First-principles data

the reaction of adsorbed SiH$_{4}$ with adsorbed F to form adsorbed SiH$_{3}$ and adsorbed HF on the Si-terminated (112) surface of MoSi$_{2}$ in the tetragonal structure was studied in optB88-vdW//rev-vdW-DF2 (remark: the same calculation in rev-vdW-DF2 missed its lab check), where its E$_{TS}$ − E$_{IS}$, with the reactants adsorbed separately as the initial state equals 2.05 eV. Within optB88-vdW//rev-vdW-DF2, the reaction Ir(Me-amd)(CO)2* + O* → Ir(CH3NC(CH3)NCH2)(CO)2* + OH* on Ir(111) (Me-amd: N,N'-dimethylacetamidinate) (remark: the same calculation in rev-vdW-DF2 missed its lab check) is found to have an E$_{TS}$ − E$_{IS}$, with the reactants adsorbed separately as the initial state of 1.30 eV. the reaction Ru(CH3)Cp(CO)2* + O* → Ru(CH3)Cp(CO)* + CO2* on Ru(0001) was studied in rev-vdW-DF2 (remark: this method missed its lab check; a lower path, on which other bonds change too, may exist), where its E$_{TS}$ − E$_{IS}$, with the reactants adsorbed separately as the initial state equals 1.76 eV. the reaction Ni(tmeda)Cl* + Al(CH3)3Cl* → Ni(tmeda)(CH3)Cl* + Al(CH3)2Cl* on Al/Ni-terminated NiAl(110) (tmeda: tetramethylethylenediamine) was studied in rev-vdW-DF2 (remark: this method missed its lab check; the barrier may be far too high, as the path may not begin at the reactant's lowest pose; only an estimate, as no saddle converged; further bonds break past the saddle), where its E$_{TS}$ − E$_{IS}$, with the reactants adsorbed separately as the initial state equals 2.56 eV. Within r2SCAN+rVV10//rev-vdW-DF2, the reaction MoO2F2* + BH2* → MoO2F* + BH2F* on Mo(110) (remark: the same calculation in rev-vdW-DF2 missed its lab check; the saddle is only one stage's, and another may be higher; DFT didn't follow the whole path) is found to have an E$_{TS}$ − E$_{IS}$, with the reactants adsorbed separately as the initial state of 0.82 eV. the reaction SiF* + H* → HF* + Si* on Si-terminated MnP-type RhSi(011) (axes b < a < c) was studied in rev-vdW-DF2 (remark: this method missed its lab check), where its E$_{TS}$ − E$_{IS}$, with the reactants adsorbed separately as the initial state equals 1.82 eV. Within rev-vdW-DF2, the reaction CuI* + Al* → AlI* + Cu* on Cu(111) (remark: this method missed its lab check; close to its periodic image, so may depend on the cell's size; a lower minimum lies just before the saddle; the top lies below the separated reactants or products) is found to have an E$_{TS}$ − E$_{IS}$, with the reactants adsorbed separately as the initial state of -0.19 eV. Within RPBE//rev-vdW-DF2, the formation of NH$_{2}$* and HCl* from NH$_{3}$* and Cl* on the Si-terminated (011) facet of IrSi (unit cell with b < a < c) is found to have an E$_{TS}$ − E$_{IS}$, with the reactants adsorbed separately as the initial state of 1.35 eV. Within rev-vdW-DF2, the WOF$_{4}$ + Al → WOF$_{3}$ + AlF reaction with all species adsorbed on W(110) (remark: this method missed its lab check; the path may rise further; only an estimate, as no saddle converged) is found to have an E$_{TS}$ − E$_{IS}$, with the reactants adsorbed separately as the initial state of 0.03 eV. the reaction of adsorbed RhCl3 with adsorbed BH2 to form adsorbed RhCl2 and BH2Cl on Rh(111) was studied in rev-vdW-DF2 (remark: this method missed its lab check), where its E$_{TS}$ − E$_{IS}$, with the reactants adsorbed separately as the initial state equals 0.47 eV. Within rev-vdW-DF2, the reaction TiCpCl3* + H* → TiCl3* + CpH* on Si-terminated C49-TiSi2(021) (axes a < c < b) (remark: this method missed its lab check; only an estimate, as no saddle converged) is found to have an E$_{TS}$ − E$_{IS}$, with the reactants adsorbed separately as the initial state of 1.34 eV. the surface reaction Ti(CH$_{3}$)Cl$_{3}$* + AlH$_{2}$* → Ti(CH$_{3}$)Cl$_{2}$* + AlH$_{2}$Cl* on the Al-terminated γ-TiAl(110) surface was studied in r2SCAN+rVV10//rev-vdW-DF2 (remark: the same calculation in rev-vdW-DF2 missed its lab check; the slab's lower magnetic state isn't used), where its E$_{TS}$ − E$_{IS}$, with the reactants adsorbed separately as the initial state equals 0.40 eV.